DFT results

r2SCAN+rVV10 predicts that the (010) surface of CdZn2TeSe2 (Cc) has an IP of 5.81 eV.

DFT-r2SCAN gives the Bi2Sr2O7(1 0 0) surface (Imma) an IP of 5.87 eV.

r2SCAN+rVV10 gives the (0001) surface of BiGeTe3 (P-31m) an IP of 5.25 eV.

DFT-r2SCAN predicts that the PbGeO4(0 1 0) surface (P2/c) has an IP of 7.50 eV.

DFT-r2SCAN predicts that the Ra4CsB3N6(1 0 0) surface (Im-3m) has an IP of 1.46 eV.

r2SCAN+rVV10 predicts that the Mn2CN2S2(0 0 1) surface (C2/m) has an IP of 6.29 eV.

DFT-r2SCAN predicts that the VAlAg4O6(1 0 0) surface (Pmn21) has an IP of 5.70 eV.

DFT-r2SCAN predicts that the (111) surface of Ca2C2Te (C2/m) has an IP of 4.65 eV.

DFT-r2SCAN predicts that the Cr8AlScCu2S16(1 1 0) surface (P-4m2) has an IP of 5.77 eV.

DFT-r2SCAN predicts that the SmN(1 0 0) surface (Fm-3m) (remark: 4f levels left out) has an IP of 3.18 eV.

DFT-r2SCAN predicts that the (100) surface of Y2Be2SiO7 (P-421m) has an IP of 5.99 eV.

DFT-r2SCAN gives the BeNa2B2O5(1 0 0) surface (P21) an IP of 5.64 eV.